First-principles data

| crystal | system | functional | remark | result |
|---|---|---|---|---|
| Si(100)-(2×1), with one H on each dimer atom | etch step (*Si)2(*SiH)SiF + HF(g) + H2O(g) → (*Si)(*SiH)SiF2 + *SiH + H2O(g) (HF breaking the Si-Si back bond, with H2O as the proton's relay; doped with As; As in place of a subsurface Si, two bonds from the site), 1.18 nm² cell | r2SCAN+rVV10 | a state is metallic, and so sensitive to the k-mesh; for very heavy doping, and the dopant's effect is uncertain by about 0.1 eV | change in zero-point energy from isolated reactants to isolated products 0.02 eV |
| otherwise H-passivated Si(001)-(2 × 1) surface | reaction GeCl3* + H* → GeCl2* + HCl(g) (elimination from an adsorbed fragment; the group's Cl leaves with the other site's H) at neighbouring atoms of two dimers in one row (Ge-GeCl3 and Ge-H), 2.36 nm² cell | r2SCAN+rVV10 | the path's product lies well above the lowest | ΔZPE of the reaction to the separated products -0.07 eV |